Compound  Case  Theory  Remark  Result
amorphous GeSe2  one Ne atom  r²SCAN on r²SCAN+rVV10 geometries  not checked against measurements; a learned potential made the glass  solution energy at the lowest site (from the free gas, negative if bound, median over 5 cells) -0.05 eV
vitreous Na$_{2}$Si$_{2}$O$_{5}$  one He atom  PBE0-D3(BJ) on r²SCAN+rVV10 geometries  not checked against measurements; a learned potential made the glass  solution energy at the lowest site (from the free gas, negative if bound, median over 5 cells) -0.02 eV
vitreous Sc$_{2}$O$_{3}$  one He atom  rev-vdW-DF2 on r²SCAN+rVV10 geometries  not checked against measurements; a learned potential made the glass  solution energy at the lowest site (from the free gas, negative if bound, median over 5 cells) 0.51 eV
vitreous CaMgSi$_{2}$O$_{6}$  one Ar atom  r²SCAN on r²SCAN+rVV10 geometries  not checked against measurements; a learned potential made the glass  solution energy at the lowest site (from the free gas, negative if bound, median over 5 cells) 0.92 eV
vitreous Ta$_{3}$N$_{5}$  one Ar atom  rev-vdW-DF2 on r²SCAN+rVV10 geometries  not checked against measurements; a learned potential made the glass; in some cells counted from a lower form of the glass  solution energy at the lowest site (from the free gas, negative if bound, median over 5 cells) 1.48 eV
vitreous Nb$_{2}$O$_{5}$  one H2O molecule  r²SCAN+rVV10  not checked against measurements; a learned potential made the glass; for the intact gas, which may also react with the glass; in some cells counted from a lower form of the glass  solution energy at the lowest site (from the free gas, negative if bound, median over 5 cells) -1.32 eV; solution energy at the lowest site with zero-point energy (from the free gas, negative if bound, median over 5 cells) -1.21 eV
vitreous La$_{2}$Si$_{2}$O$_{7}$  one H2O molecule  rev-vdW-DF2 on r²SCAN+rVV10 geometries  not checked against measurements; a learned potential made the glass; for the intact gas, which may also react with the glass; in some cells counted from a lower form of the glass, or a lower site may be missing, or the energy may include a settling of the glass  solution energy at the lowest site (from the free gas, negative if bound, median over 5 cells) -0.89 eV
amorphous Y2Si2O7  one Ar atom  PBE0-D3(BJ) on r²SCAN+rVV10 geometries  not checked against measurements; a learned potential made the glass  solution energy at the lowest site (from the free gas, negative if bound, median over 5 cells) 0.52 eV